crystal	symmetry	method	remark	result
B5N2As3	Imm2	r²SCAN	doubtful: the gap is so narrow that the bands may be inverted	CBM effective mass 0.36 m_0
ZrNb$_{2}$Al$_{2}$	P4/mbm	MACE-MPA-0 (machine-learned potential)	-	K$_{0}$ 165 GPa